DFT results

When Ti9C6Sb2 in P-31m is calculated with DFT (r2SCAN), the formation energy is -0.84 eV/atom.
We ran r2SCAN, for its lowest face on BaLaY4O8 in Pmn21 and found that its surface energy is 0.58 J/m² and its work function is 1.86 eV.